At the PBEsol level, the (21-31) twin boundary in hcp Ru with N solute (one solute atom per 0.93 nm²) (remark: the same calculation in r2SCAN missed its lab check) shows a segregation energy from an interstitial site in bulk Ru (negative if bound) (most stable site) of -1.74 eV.
At the r2SCAN level, the Ru(0001)/bcc Ta(110) CSL heterointerface containing N (one solute atom per 0.76 nm², matched at 6:5 surface cells, rotated by 19.5°, Ta strained by 0.2% and -1.8%) (remark: not checked against measurements; an idealized interface, with no sites tried inside the Ta) shows a segregation energy from an interstitial site in bulk Ru (negative if bound) (most stable site) of -3.80 eV.
At the PBEsol level, N-segregated Ru(0001)/α-quartz SiO2(0001) coincidence interface, O-terminated (one solute atom per 0.82 nm², matched at 13:4 surface cells, rotated by 13.9°, SiO2 strained by -0.9% and -0.9%) (remark: not checked against measurements; an idealized interface, with no sites tried inside the SiO2) shows a segregation energy from an interstitial site in bulk Ru (negative if bound) (most stable site) of -1.95 eV.
At the RPBE level, O at the coincidence-lattice interface of Ru(0001) on Ti(0001) (one solute atom per 1.01 nm², matched at 16:13 surface cells, rotated by 13.9°, Ti strained by 2.2% and 2.2%) (remark: not checked against measurements; an idealized interface, with no sites tried inside the Ti; a lower structure may exist) shows a segregation energy from an interstitial site in bulk Ru (negative if bound) (most stable site) of -5.70 eV.
According to r2SCAN, O at the Ru(0001)/TiN(001) coincidence interface (one solute atom per 1.01 nm², matched at 16:11 surface cells, rotated by 4.3°, TiN strained by 3.1% and -0.2%) (remark: not checked against measurements; an idealized interface, with no sites tried inside the TiN) has a segregation energy from an interstitial site in bulk Ru (negative if bound) (most stable site) of -2.33 eV.
According to r2SCAN, carbon at the coincidence-lattice interface between Ru(0001) and the N-terminated (0001) face of WC-type TaN (substituting for Ru 0.3 Å from the interface plane, one solute atom per 1.01 nm², matched at 16:13 surface cells, rotated by 13.9°, TaN strained by 2.2% and 2.2%) (remark: not checked against measurements; an idealized interface, with no sites tried inside the TaN; the solute relaxes over 1 Å off that site) has a segregation energy from an interstitial site in bulk Ru (negative if bound) of -0.03 eV.
According to r2SCAN, N at the coincidence interface of Ru(0001) with N-terminated wurtzite AlN(000-1) (most stable interstitial site, one solute atom per 0.76 nm², matched at 4:3 surface cells, rotated by 30°, AlN strained by 0.5% and 0.5%) (remark: not checked against measurements; an idealized interface, with no sites tried inside the AlN) has a segregation energy from an interstitial site in bulk Ru (negative if bound) of -0.59 eV.
According to r2SCAN, B at the coincidence boundary between Ru (0001) and 3C-SiC (111) terminated by Si (most stable interstitial site, one solute atom per 0.76 nm², matched at 4:3 surface cells, rotated by 30°, SiC strained by 1.4% and 1.4%) (remark: not checked against measurements; an idealized interface, with no sites tried inside the SiC) has a segregation energy from an interstitial site in bulk Ru (negative if bound) of -1.45 eV.
At the r2SCAN level, H at the coincidence interface between Ru(0001) and β-Si3N4(0001) (most stable interstitial site, one solute atom per 1.58 nm², matched at 25:3 surface cells, rotated by 30°, Si3N4 strained by 2.6% and 2.6%) (remark: not checked against measurements; an idealized interface, with no sites tried inside the Si3N4) shows a segregation energy from an interstitial site in bulk Ru (negative if bound) of -0.70 eV.
At the r2SCAN+rVV10 level, N at the CSL interface of Ru(0001) with two graphene layers (substituting on the most compressed Ru site, one solute atom per 0.82 nm², matched at 13:16 surface cells, rotated by 13.9°, graphene strained by -1% and -1%) (remark: not checked against measurements; an idealized interface, with no sites tried inside the graphene) shows a segregation energy from an interstitial site in bulk Ru (negative if bound) of -0.29 eV.